DFT results

[DFT (r2SCAN)] melt-quenched amorphous InGaZnO4 (quench rate 3 K/ps), Ga atom (bonded to 5 O; 3.67 Å from the defect) at an O vacancy holding one H (charge +1; as H on metal; the missing O was bonded to 2 Ga and 2 Zn; nearest metals Zn at 1.6 Å, Zn at 2.2 Å, Ga at 2.3 Å, Ga at 2.6 Å and Ga at 3.5 Å) (remark: such values missed their lab check; a learned potential made the glass): ⁷¹Ga quadrupolar coupling constant C_Q = 19.0 MHz, asymmetry η_Q of the quadrupole coupling tensor = 0.65